Q: What does rSCAN give for neutral Vac_Yb in As2 Yb1 Zn2 [P-3m1] (30-atom cell, from the pure elements) (remark: doubtful: it includes the strain energy of another functional's geometry)?
A: The defect formation energy is 4.65 eV.

Q: What does N12 give for BaCaCo2O5 [P4/mmm]?
A: The density of states within about 0.4 eV of the Fermi level is 0.789 states/eV per atom, the spin polarisation near the Fermi level is -63.33 % and the largest spin moment on one atom is 0.969 μB.

Task: estimate the PBEsol result for the (010) facet of Ba1 Cd2 K2 Te4 [C2/m] (4.6 Å film).
Answer: computed band gap 1.84 eV

Q: What does AM05 give for a neutral O vacancy (2-fold site) in K3ScV2O8 [P-3m1] (42-atom cell)?
A: The net spin moment of the cell is 2 μB and the largest spin moment on one atom is 1.615 μB.

Q: What does r2SCAN give for Hf1 In1 Pt4 [P21/m]?
A: The density of states within about 0.4 eV of the Fermi level is 0.342 states/eV per atom.

Task: estimate the r2SCAN result for Se substituting for P (next to 3 Ga and 1 In) in InGa3P2As2 [R3m] (1 in 8).
Answer: lattice constant a 4.047 Å, lattice constant c 39.44 Å, mean distance from the doped site to its 4 nearest neighbours 2.639 Å and change in volume per atom 2.140 %

Q: What does MS-B86bl give for In1 Mg1 Rh1 Zr1 [F-43m]?
A: The computed smallest direct gap is 1.237 eV.

Q: What does HSE06 give for neutral Bi_Sn in Bi2 La1 Sn1 [P4/mmm] (32-atom cell)?
A: The density of states within about 0.4 eV of the Fermi level is 0.527 states/eV per atom.